| crystal | symmetry | theory | ΔE(VB1–VB2) [eV] |
|---|---|---|---|
| Nb2FePtSn2 | No. 122 | r2SCAN | 0.00 |
| RbLiSm2S4 | No. 63 | r2SCAN+rVV10 | 0.00 |
| KBi(IO3)3(OH) | No. 2 | r2SCAN | 0.20 |
| GeSe | No. 44 | r2SCAN+rVV10 | 0.55 |
| Sr5V2N6 | No. 15 | r2SCAN | 0.00 |
| La2MoO6 | I41/acd | r2SCAN | 0.00 |
| C15H9F5N2O | No. 2 | r2SCAN+rVV10 | 0.04 |
| KPbBr3 | No. 63 | r2SCAN+rVV10 | 0.40 |
| C18H15ClN2O2 | No. 2 | r2SCAN+rVV10 | 0.00 |
| C32H30N6O6V2 | No. 2 | r2SCAN+rVV10 | 1.12 |
| C10H10F2N2O4 | No. 4 | r2SCAN+rVV10 | 0.00 |
| C3H6ClN3O4 | No. 36 | r2SCAN+rVV10 | 0.00 |
| N2O3 | No. 19 | r2SCAN+rVV10 | 0.00 |
| layered perovskite Sr2Nb2O7 | No. 36 | r2SCAN | 0.00 |
| Ag2O3 | No. 43 | r2SCAN | 0.04 |
| C7H11KO9S | No. 2 | r2SCAN+rVV10 | 0.07 |
| NaTlCaO3 | No. 11 | r2SCAN | 0.16 |
| Ba2SrPbS4 | Imma | r2SCAN+rVV10 | 0.00 |
| Cs3KOBr2 | Immm | r2SCAN+rVV10 | 0.49 |
| C6H14N4O8S2 | No. 9 | r2SCAN+rVV10 | 0.01 |
| Li2CuBrCl2 | Cmc21 | r2SCAN | 0.00 |
| Ruddlesden–Popper Cs2SnI2Cl2 | - | r2SCAN+rVV10 | 1.62 |
| Ag3(AsF6)Br2 | No. 12 | r2SCAN | 0.24 |
| CaMoO4 | No. 12 | r2SCAN | 0.00 |